DFT results

Task: estimate the ωB97M-V//ωB97X-D3(BJ) result for gaseous Mg(EtCp)F (name: (ethylcyclopentadienyl)fluoromagnesium).
Answer: C 2p share of the orbital emptied by vertical ionization 94 % and root-mean-square radius of the orbital emptied by vertical ionization 1.8 Å